We ran HSE06 on neutral Si<sub>C</sub> (site 4 of 8) in W<sub>3</sub>Si<sub>5</sub>C<sub>8</sub> [Cm] (supercell of 32 atoms) and found that its near-Fermi-level density of states (DOS, window half-width ≈ 0.4 eV) is 0.132 states/eV per atom. We ran HSE06 on a (001)-oriented surface of Li<sub>2</sub>TeS<sub>3</sub> [P2<sub>1</sub>/c] (film thickness 7.7 Å) (remark: doubtful: it includes the strain energy of another functional's geometry) and found that its surface energy is 0.15 J m⁻². When Fe<sub>Rh</sub> (site 1 of 4) in Rh<sub>8</sub>Pt<sub>3</sub> [C2/m] (on 1 of 24 sublattice sites) is calculated with HSE12s, the near-Fermi-level density of states (DOS, window half-width ≈ 0.4 eV) is 0.459 states/eV per atom, the spin polarisation in the vicinity of the Fermi level is -58.78 %, the net magnetic moment of the simulation cell (spin only) is 42 μB and the maximum site-projected spin moment is 3.797 μB. We ran PET-OMAD-S (machine-learned potential) on Ta substituting for V in AlB2-type VB2 [P6/mmm] (1 in 8) and found that its ΔE<sub>sub</sub> is 0.49 eV. We ran r2SCAN on Ta<sub>3</sub>Ru<sub>4</sub>Ga [C2/m] and found that its lattice parameter a is 7.704 Å, its cell length b is 4.331 Å, its c-axis length is 7.798 Å, its D<sub>calc</sub> is 13.95 g cm⁻³, its average distance from each atom to its closest neighbor is 2.664 Å and its average nearest-neighbor distance around Ta (CN = 8) is 2.706 Å. When As substituting for Te in Zr2N2Te [P63/mmc] (1 in 6) is calculated with r2SCAN, the ΔE<sub>sub</sub> is 0.60 eV. We ran PET-OMat-S (machine-learned potential) on Ta<sub>2</sub>NbMo<sub>8</sub> [C2/m] and found that its formation energy is -0.09 eV per atom. We ran HSE06 on a (010)-oriented surface of BeHgZnTe<sub>3</sub> [Imm2] (film thickness 6.4 Å) and found that its ionization potential is 5.38 eV. When CoNi2Al4 [R-3m] is calculated with rev-vdW-DF2 (remark: doubtful: it includes the strain energy of another functional's geometry), the formation energy is -0.63 eV per atom. When VMn<sub>2</sub>Al<sub>5</sub> [I4/mmm] is calculated with PBEsol, the bulk modulus B<sub>0</sub> is 137 GPa. When Cl<sub>Te</sub> (next to 3 Au, 1 Sb and 2 Sn) in AuSnSbTe<sub>3</sub> [P2<sub>1</sub>/m] (on 1 of 12 sublattice sites) is calculated with PBEsol, the ΔE<sub>sub</sub> is -0.59 eV. When neutral Ru<sub>Ni</sub> (site 1 of 2) in Y<sub>4</sub>RuNi<sub>3</sub> [P4/mmm] (supercell of 32 atoms) is calculated with r2SCAN, the near-Fermi-level density of states (DOS, window half-width ≈ 0.4 eV) is 0.550 states/eV per atom. When FeCoSi [P-62m] is calculated with PBEsol+DMFT, the largest long-lived d-shell local moment in the paramagnetic state is 1.694 μB and the maximum short-time (τ = 0) d-shell moment is 2.216 μB. We ran r2SCAN on neutral Ni<sub>Sn</sub> (6-fold site) in CuNi<sub>3</sub>Sn<sub>2</sub>Sb [Cm] (supercell of 35 atoms) and found that its mean outward displacement of first-shell atoms from the defect site is -0.111 Å and its maximum atomic displacement in the host lattice is 0.290 Å. We ran PET-OMAD-S (machine-learned potential) on neutral V<sub>Sn</sub> (site 3 of 3) in La<sub>2</sub>Ag<sub>3</sub>CuSn<sub>4</sub> [P-4m2] (30 atoms per supercell, pure elements as reference) and found that its formation energy E<sub>f</sub> is 1.14 eV. We ran AM05 on La<sub>3</sub>Zn<sub>2</sub>Ga [P4/mmm] and found that its near-Fermi-level density of states (DOS, window half-width ≈ 0.4 eV) is 0.933 states/eV per atom.